DFT results

Task: estimate the EAM (force field) result for Fe2Ni5Pd5 (Pmm2) (Pmm2 order with 38% unlike pairs).
Answer: configurational energy relative to the ordered Pmmm structure containing 67% unlike pairs -12.51 meV atom⁻¹

Task: estimate the WC result for Sn2Pd5Ag5 (Pmmm) (Pmmm order with 33% unlike pairs) (remark: doubtful: it includes the strain energy of another functional's geometry).
Answer: configurational energy relative to the ordered Pmmm structure containing 67% unlike pairs 8.941 meV atom⁻¹